DFT results

With PW91, we obtain for Be₂TeSe (P4̄m2) (remark: doubtful: it includes the strain energy of another functional's geometry) an energy of mixing from BeTe and BeSe in the F-43m structure of 38.63 meV/atom. With PET-MAD-S 1.6+D3(BJ) (machine-learned potential), we obtain for Be4Te3Se (P-43m) an energy of mixing from BeTe and BeSe in the F-43m structure of 24.85 meV/atom.